Calculated properties

At the RPBE//rev-vdW-DF2 level, Mo(CH3NCH2)(N(CH3)2)3 adsorbed on Mo(110) (remark: the same calculation in rev-vdW-DF2 missed its lab check) shows a formation energy ΔEf with respect to solid molybdenum and gaseous CH4, NH3 and H2 of 9.92 eV.
According to DD-PBE0, one Cl atom replacing one O atom in a-In2O3 (O site initially coordinated by four In (2.09, 2.14, 2.21, 2.27 Å), Fermi level at the CBM, chemical potentials from ½Cl2 and ½O2) (remark: a learned potential made the glass; not checked against measurements; one site in one model; includes a lasting rearrangement of the glass) has an E_form, charge state -1 of 3.23 eV.